crystal & symmetry & method & volume [Å³ per atom] \\
\hline
tetragonal TaScN & No. 129 & r²SCAN & 13.9 \\
orthorhombic Co$_{5}$MnN$_{2}$ & No. 65 & r²SCAN & 10.1 \\